Simulation summary

r2SCAN meta-GGA predicts that an O atom (bonded to 3 In and 1 Ga; 3.78 Å from the defect) at interstitial H (charge +1; as a hydroxyl; nearest metals Ga at 2.3 Å, Zn at 2.5 Å, Zn at 2.7 Å, In at 2.8 Å and In at 3.5 Å) in a-InGaZnO₄ obtained at a quenching rate of 270 K ps⁻¹ (remark: not checked against measurements; a learned potential made the glass; includes a lasting rearrangement of the glass; without the cell's charged background, about 0.2 eV higher per unit of positive charge; with the core hole its sign may differ) has an O 1s XPS binding energy shift (initial-state approximation) referenced to the mean of all O sites in the defect-free film of 0.07 eV and an initial-state O 1s core-level binding energy shift relative to the same atom in the defect-free structure of 0.06 eV.